[transition-state theory on HSE06-D3(BJ)//r²SCAN+rVV10] amorphous SiO2 with 4.1×10¹⁴ OH/cm², Hf(NO3)4 adsorbed on a full inhibitor layer of acetic acid (bound by AcOH + OH* → C2H3O2* + H2O; 3.4 per nm²), 1.45 nm² supercell, gas pressure 10 Pa (remark: not checked against measurements; one patch of a glass that a learned potential made; the slab has a lower form; with estimated vibrations): log₁₀ of the equilibrium fractional surface coverage of the undissociated molecule at 250 °C, reactions excluded = -4.1
[PBE0-D3(BJ)//ωB97X-D3(BJ)] gas-phase dissociative ionization e⁻ + RhCp(C2H4)(CO) → RhCp(C2H4)⁺ + CO + 2 e⁻ (remark: not checked against measurements): thermodynamic energy threshold E_thr at 0 K = 8.81 eV
[a collision-limit estimate on ωB97M(2)//PBE0-D3(BJ) with Lindemann falloff] gas-phase reaction RhF5 → RhF4 + F (remark: not checked against measurements): log10 of an upper bound on the rate constant in s⁻¹ at 300 °C, in 100 Pa of N2 = 0.8
[HSE06 on r²SCAN geometries] low-density amorphous InGaZnO4 (5.24 g/cm³), In atom (bonded to 6 O; to 5 O without the defect; 2.67 Å from the defect) at an O vacancy holding two H (charge +2; as one H on metal and a hydroxyl; the missing O was bonded to 1 In, 1 Ga and 1 Zn; nearest metals Ga at 1.6 Å, Zn at 2.0 Å, Zn at 3.0 Å, In at 3.0 Å and In at 3.6 Å) (remark: such values missed their lab check, which had only other elements; a learned potential made the glass; the sign means little, as η is near 1): ¹¹⁵In quadrupolar coupling constant C_Q = 192 MHz
[detailed balance with unit sticking on optB88-vdW//rev-vdW-DF2] ring species CH2CH2CH2CH2CH2CH2 adsorbed on hexagonal-phase MoSi2(10-11) with Si as the outermost layer (remark: the same calculation in rev-vdW-DF2 missed its lab check on binding energies): base-10 logarithm of the desorption rate constant in s⁻¹ at 200 °C = 9.4, base-10 logarithm of the desorption rate constant in s⁻¹ at 300 °C = 10.3, base-10 logarithm of the desorption rate constant in s⁻¹ at 400 °C = 11.0
[PW6B95-D3(BJ)//ωB97X-D3(BJ)] reactant-side complex (Si(OCH3)3(CH2CH2CH3) + SiH(OSiH3)3 → SiH(OCH3)2(CH2CH2CH3) + Si(OCH3)(OSiH3)3, gas phase), singlet; second reactant: a molecular model of a hydride; surface modeled: silica (remark: not checked against measurements): enthalpy at 298 K with respect to the infinitely separated reactants = -37.4 kJ/mol
[transition-state theory on ωB97M-V//r²SCAN+rVV10] OH/H-terminated Si(100)-(2×1) (one of each per dimer, all OH on the same side of the dimer row), butanethiol adsorbed, lateral cell area: 1.18 nm² (remark: not checked against measurements): Arrhenius E_des for intact molecular desorption at 250 °C = 0.54 eV, log10 of the molecular desorption rate constant in s⁻¹ at 150 °C = 11.4, log10 of the molecular desorption rate constant in s⁻¹ at 250 °C = 12.6
[a mean-field microkinetic model on rev-vdW-DF2 (worse than guessing on published processes)] thermal ALD of Ru on Ru(0001) using Ru(dmbd)(CO)3 and (CH3)2NNH2, doses: 10 Pa for 2 s then 100 Pa for 10 s, with 5 s purges, dmbd: 2,3-dimethylbutadiene (remark: this model missed its lab check; the model has no sink for the precursor's carbon, so any that stays limits growth; no growth of Ru, with solid C favoured; that may be false, as this functional puts deposition too far uphill): net Ru loading per cycle at T = 100 °C = 0.00 atoms/nm², net Ru loading per cycle at T = 200 °C = 0.00 atoms/nm², net Ru loading per cycle at T = 300 °C = 0.079 atoms/nm²
[detailed balance with unit sticking on rev-vdW-DF2] SiH2Br2 adsorbed on W(110) (remark: this method missed its lab check on binding energies; some starts fell apart, so it may be short-lived): base-10 logarithm of the desorption rate constant in s⁻¹ at 200 °C = -13.4, base-10 logarithm of the desorption rate constant in s⁻¹ at 300 °C = -8.1, base-10 logarithm of the desorption rate constant in s⁻¹ at 400 °C = -4.5
[rev-vdW-DF2] the reaction Mo((CH3)3CN)2(N(CH3)2)2* → Mo(CH3C(CH2)(CH3)N)((CH3)3CN)(N(CH3)2)2* + H* on Mo(321) precovered with 5.4 Al per nm², 1.67 nm² cell: TS C···H distance (bond cleavage) = 1.55 Å, ν_imag of the transition state (magnitude, slab frozen) = 964 cm⁻¹, net QTAIM charge on the adsorbate in the transition state = -2.19 e, zero-point energy correction to the forward activation energy = -0.26 eV
[DD-RSH-CAM] BN (space group F-43m), Fe on B's site (remark: a charge may not be stable; this method missed its lab check): maximum stable charge state = 2 e
[LAK + Boltzmann transport with a constant mean free path] intermetallic Zr9Ni11 (space group I4/m), r2SCAN lattice parameters and atomic positions (remark: not checked against measurements): orbital contribution to the transverse MR ratio (3-axis avg., B·λ = 100 T·nm) = 4.5 %, orbital contribution to the transverse MR ratio (3-axis avg., B·λ = 1000 T·nm) = 110 %, longitudinal orbital magnetoresistance Δρ/ρ at Bℓ = 100 T nm, averaged over three axes = 2.2 %, longitudinal orbital magnetoresistance Δρ/ρ at Bℓ = 1000 T nm, averaged over three axes = 31 %
[transition-state theory on r²SCAN+rVV10] bare TiN(100), reaction Mo(PhEt)2 → Mo(PhEt)* + PhEt* (Mo(PhEt)2 = bis(ethylbenzene)molybdenum) at a full inhibitor layer of butylphosphonic acid (bound by BuPO3H2 → PC4H10O3* + ½ H2; 5.6 per nm²), 1.78 nm² cell, gas at 10 Pa (remark: not checked against measurements; a surface atom is drawn up, over an unknown barrier; from a constrained structure, not a true saddle; its electronic state is in doubt; the inhibitors move aside, over an unknown barrier; with estimated vibrations): log10 of the forward prefactor in s⁻¹ at 250 °C, with the adsorbed state as the initial state = 12.8, log10 of the first-order rate constant for reaction of the adsorbed species, in s⁻¹, at 250 °C = -92.0
[r²SCAN+rVV10] Al- and F-doped o-Hf0.5Zr0.5O2 (Pca2₁), Al on 3.12% of cation sites and F on 1.56% of anion sites, no applied stress, random alloy modelled by one Zr16Hf15AlO63F SQS, single-domain, axis convention: 1 the longest axis, 3 parallel to P on the fluorite-referenced branch: clamped-ion e33 = 0.61 C/m², e33^int = -2.13 C/m², C33 (clamped-ion) = 438 GPa
[PBE0-D3(BJ)/SMD//B3LYP-D4] wet chemical oxidation of the Si-Si bond of Si(SiH3)(OH)F-SiH3 (Si cluster model) with aqueous H2O2, 3 extra explicit H2O, [etchant] = 1 M, multistep oxidation pathway (remark: this method missed its lab check; in ωB97M-V/SMD it lies below a neighboring minimum, so is no barrier from that side): first transition-state free energy with respect to infinitely separated reactants (silicon–oxygen bond formation and hydrogen transfer, 25 °C) = 38.1 kJ/mol
[HSE06 (relaxed in HSE06)] N on O's site in amorphous In-Zn oxide (In:Zn = 1:3), mean over sites (remark: a learned potential made the glass; not checked against measurements, and a related check on crystals missed; the RPA puts such levels lower in energy): (-/+) transition level below the conduction band = 0.65 eV
[rev-vdW-DF2//r²SCAN+rVV10] amorphous HfO2 with 6.7 OH per nm², full inhibitor layer of (tert-butyl)(dimethylamino)dimethylsilane (bound by SiMe2(tBu)(NMe2) + H* → SiC6H15* + C2H7N), 1.19 nm² cell, 1.7 molecules per nm² (remark: r2SCAN+rVV10 missed its lab check on layers' densities and losses; one patch of a glass that a learned potential made; this layer may not form): reaction energy per molecule, averaged over the layer = -1.00 eV, reaction energy for re-adsorption of the most weakly bound molecule = -1.07 eV
[CCSD(T)//ωB97X-D3(BJ)] gas-phase dissociative ionization e⁻ + AlCl2(NMe2) → AlCl(NMe2) + Cl⁺ + 2 e⁻ (remark: not checked against measurements): thermodynamic energy threshold E_thr at 0 K = 18.00 eV
[RPBE//r²SCAN+rVV10] InN(0001)-(2×2):H with N adatoms, reaction H* + H* → H2(g) (recombinative desorption) at an adatom and the nearest rest atom (N-H and In-H), 1.30 nm² slab cell (remark: not checked against measurements): ΔE_rxn (adsorbed products, before desorption) = 2.16 eV
[DFT-HSE06] intermetallic YCoGa5 (space group P4/mmm), r2SCAN lattice parameters and atomic positions: areal ballistic conductance for transport normal to the (001) plane = 0.318 ×10¹⁵ S/m², areal ballistic conductance for transport normal to the (100) plane = 0.482 ×10¹⁵ S/m², areal ballistic conductance for transport normal to the (110) plane = 0.515 ×10¹⁵ S/m², areal ballistic conductance for transport normal to the (101) plane = 0.454 ×10¹⁵ S/m², areal ballistic conductance for transport normal to the (111) plane = 0.489 ×10¹⁵ S/m²
[DFT-r2SCAN] amorphous mixed oxide of indium, gallium and zinc in the atomic proportions 2:1:2, Zn atom (bonded to 4 O; 3.38 Å from the defect) at an O vacancy (charge 0; the missing O was bonded to 1 In, 1 Ga and 2 Zn; nearest metals Zn at 1.6 Å, Ga at 1.8 Å, Zn at 1.8 Å, In at 2.9 Å and Zn at 3.4 Å) (remark: not checked against measurements; a learned potential made the glass; with the core hole its sign may differ): initial-state Zn 1s binding energy relative to the average for zinc in the defect-free film = -0.18 eV, change in the atom's initial-state Zn 1s binding energy on introducing the defect = -0.12 eV
[transition-state theory on HSE06-D3(BJ)//r²SCAN+rVV10 with a ωB97M-V cluster correction] Si0.5Ge0.5(100)-(2×1), with one H on each dimer atom, etch step (*Ge)(*GeH)(*Si)SiH + H2O(g) → (*Ge)(*GeH)SiH(OH) + *SiH (H2O breaking the Si-Si back bond), at the Si that starts bonded to H at 1.49, Si at 2.36, Ge at 2.40 and Ge at 2.45 Å, whose 2.36 Å bond breaks, 1.22 nm² cell (remark: r2SCAN+rVV10 missed its lab check on barriers; one random arrangement of the alloy): log₁₀[r(1 Torr, 25 °C)/s⁻¹] for reaction from the gas phase (r per free site) = -21.1, log₁₀[r(1 Torr, 250 °C)/s⁻¹] for reaction from the gas phase (r per free site) = -11.1, log₁₀[r(1 Torr, 600 °C)/s⁻¹] for reaction from the gas phase (r per free site) = -5.6, log₁₀ of the surface reaction rate constant k (s⁻¹) from the adsorbed state at 25 °C = -15.6, log₁₀ of the surface reaction rate constant k (s⁻¹) from the adsorbed state at 250 °C = -4.2
[HSE06 ΔSCF on r²SCAN+rVV10 geometries] hydroxyl-terminated α-Al2O3(0001) at a bridging OH coverage of 15.3 nm⁻², Al atom (in C3H9Al, which has no bond to the surface; bonded to 3 C) of the adsorbed product of the step O-SiMe3* + Al2Me6 → O-Al2Me5* + SiMe4 (earlier: SiMe3(NMe2) binds at O-H and loses NMe2 as HNMe2), adsorption density 0.73 nm⁻² (remark: its lab check passed, but had no case like this; its calibration, in a metal, may not carry over; the product may have lower forms): Al 2p3/2 core-electron binding energy (CEBE) from the adsorbate-free substrate's vacuum level on a scale anchored to one measured line = 77.21 eV
[DFT-HSE06] undercoordinated Si atom with one dangling bond and one bond each to Ge, O and Si in the vicinity of the interface of SiO2 with strained Si0.5Ge0.5(001) lattice-matched to Si, 0.7 Å into the Si0.5Ge0.5 from interface 2, total charge 0, reaction: Si• + H2 → Si-H + H (remark: one path at one site in one model; the released atom ends up bonded, not free; this method missed its lab check): forward reaction barrier = 0.45 eV, reverse barrier = 0.60 eV, energy of reaction (final minus initial state) = -0.15 eV